At the r²SCAN + T-matrix and Boltzmann transport level, P on As's site in zinc-blende GaAs (F-43m) (neutral) (remark: this method missed its lab check) shows a critical defect concentration for a 10% drop in κL at 300 K of 7.7e+19 cm^-3.

According to HSE06 (partly with r²SCAN force constants) + T-matrix and Boltzmann transport, indium-site cobalt in zinc-blende InP (F4̄3m, cubic) (charge state -1, 3 unpaired electrons, free-carrier scattering neglected) (remark: the same calculation in r2SCAN missed its lab check on dopants that give free carriers; the defect's scattering is probably a little low; leaves out scattering by the defect's spin or reorientation) has a critical defect concentration for a 10% drop in κL at 300 K of 1.1e+19 cm^-3 and a critical defect concentration for a 50% drop in κL at 300 K of 1.5e+20 cm^-3.

According to PBEsol (partly with r²SCAN force constants) + T-matrix and Boltzmann transport, zinc-site nickel in zincite (ZnO) (isotropic average, +1 charge state, 3 unpaired spins, electron-phonon scattering not included) (remark: the same calculation in r2SCAN missed its lab check on dopants that give free carriers; the defect's scattering is probably a little low; leaves out scattering by the defect's spin or reorientation) has a critical defect concentration for a 10% drop in κL at 300 K of 1.5e+20 cm^-3.

According to HSE06 (partly with r²SCAN force constants) + T-matrix and Boltzmann transport, zinc-site lithium in ZnInGaO₄ (zinc indium gallium oxide) (R3m, rhombohedral) (orientationally averaged, ordered configuration, -1 charge state, without scattering by free carriers) (remark: the same calculation in r2SCAN missed its lab check on dopants that give free carriers; the defect's scattering is probably a little low; the real, disordered material conducts heat much less well) has a critical defect concentration for a 10% drop in κL at 300 K of 9.9e+19 cm^-3.